First-principles data

aqueous oxidation of the Si-Si bond of Si(OH)-Si at a corner of a ten-atom cage cut from silicon and capped with H, as on a (111) face (a cluster model of silicon) by H2SO5, 3 further explicit waters, etchant at 1 mol/L, its parts already together, multistep oxidation
functional: r²SCAN-D4/SMD//B3LYP-D4
remark: this method missed its lab check
activation free energy at 25 °C (largest rise from the reactants or any earlier minimum): 72.2 kJ/mol
log₁₀(k$_{TST}$/s⁻¹) per bond (25 °C, [preassociated etchant] = 1 M): 0.1

Si–H bond cleavage by water, assisted by aqueous H$_{3}$PO$_{4}$, in Si(SiH$_{3}$)$_{2}$(OH)-H (a cluster model of Si), 3 further explicit waters, etchant at 1 mol/L, an alternative to the lowest path found, direct path with no adduct
functional: LC-ωPBE-D3(BJ)/SMD//B3LYP-D4
remark: this method missed its lab check
activation free energy at 25 °C (largest rise from the reactants or any earlier minimum): 106.5 kJ/mol